When the gas-phase ion-pair formation e⁻ + SnH2(NH2) → SnH2⁺ (as loosely held pieces) + NH2⁻ + e⁻ is calculated with B2GP-PLYP-D3(BJ)//ωB97X-D3(BJ) (remark: not checked against measurements), the thermochemical threshold energy at 0 K is 9.03 eV. We ran r²SCAN-D4//ωB97X-D3(BJ) on the gas-phase dissociative electron attachment e⁻ + MoCpCl(CO) → MoCl(CO)⁻ + Cp (remark: not checked against measurements) and found that its thermochemical threshold energy at 0 K is 2.20 eV. We ran r²SCAN-D4//ωB97X-D3(BJ) on the gas-phase dissociative electron attachment e⁻ + EtCOMe → CH3CO + C2H5⁻ (parent molecule: 2-butanone) (remark: not checked against measurements) and found that its thermochemical threshold energy at 0 K is 3.67 eV. When the process BO(g) + e⁻ → B⁺(g) + O(g) + 2e⁻ is calculated with B2GP-PLYP-D3(BJ)//ωB97X-D3(BJ) (remark: not checked against measurements), the thermochemical threshold energy at 0 K is 16.77 eV.